Within r2SCAN+rVV10 with HSE06 band edges, orthorhombic In₄Te₃(100) on top of tetragonal MgF₂(100) is found to have a valence-band edge of In₄Te₃ above that of MgF₂ of 6.32 eV and a conduction-band edge of In₄Te₃ above that of MgF₂ of -2.85 eV.
Within DFT-r2SCAN, a La₃Si/amorphous Al₂O₃ gate stack (remark: a learned potential made the glass; this method failed a lab check: effective work function on HfO₂) is found to have an EWF of 3.439 eV.
I-42d CdSnP2(101) on I-42d ZnGeAs2(101), fit 3 was studied in r2SCAN+rVV10 (remark: not checked against measurements), where its valence-band edge of CdSnP₂ above that of ZnGeAs₂ equals -0.38 eV and its conduction-band edge of CdSnP₂ above that of ZnGeAs₂ equals -0.15 eV.
Within r2SCAN+rVV10, cubic LaZn(110)/monoclinic Ta₂O₅(100) is found to have a shortest nearest-neighbour distance across the interface of 2.42 Å and an interfacial dipole of -1.39 eV.
Within r2SCAN+rVV10, MAX-phase Ti₂AlN(0001)/bcc W(111) is found to have a work of separation W_sep of 4.61 J/m2, a shortest nearest-neighbour distance across the interface of 2.48 Å and a Φ(Ti₂AlN) − Φ(W) of 0.62 eV.
V3Ge on GaN(000-1) was studied in DFT-r2SCAN, where its interface energy E_int equals 0.95 J/m2.
Within r2SCAN+rVV10, hexagonal Cr₂AlC(0001)/orthorhombic Ca₂Ge(011) (remark: this method failed a lab check: work of separation) is found to have a work of separation W_sep of 2.25 J/m2.
Within DFT-r2SCAN, Ni3B on AlN(10-10) is found to have an interface energy E_int of 1.77 J/m2.